DFT results

formula	space group	functional	result
Sr12Mn6O23	P-1	r²SCAN+U+rVV10	calculated band gap 0.74 eV
TlNd4Te3	I4/mmm	r²SCAN+rVV10	energy of formation -1.46 eV per atom
Cs2Sn2Se5	C2/c	r²SCAN+rVV10	shear modulus 12 GPa; Young's modulus 31 GPa
BaPd2Ga3	P6/mmm	r²SCAN	shear modulus 31 GPa; Young's modulus 83 GPa